Simulation summary

[r2SCAN meta-GGA] N vacancy near the interface of Si3N4 on polar Al0.25Ga0.75N surfaces, 5.9 Å into the Al0.25Ga0.75N from interface 2, the N face, (000-1), of Al0.25Ga0.75N against Si3N4, at a site bonded to 2 Al + 2 Ga (remark: one site in one model; one charge is only metastable; the same calculation in HSE06 missed its lab check): ε(0/-1) − E_VBM, Al0.25Ga0.75N = 3.06 eV